Simulation summary

| crystal | system | theory | remark | Hf 4f7/2 core-level binding energy shift relative to hafnium bonded to 4 nitrogen atoms in gas-phase tetrakis(dimethylamido)hafnium [eV] |
|---|---|---|---|---|
| hydroxylated monoclinic HfO2(001), with 7.6 bridging OH per nm² | Hf atom (in C4H13HfN2O; bonded to 2 N and O, and to 3 O of the surface) of the adsorbed product of the step O-Hf(NMe2)3* + H2O → O-Hf(NMe2)2(OH)* + HNMe2 (earlier: Hf(NMe2)4 binds at O-H and loses NMe2 as HNMe2), coverage 0.95 per nm² | PBEsol ΔSCF on r2SCAN+rVV10 geometries | not checked against measurements; the product may have lower forms; less sure for a transition metal in a compound | 0.50 |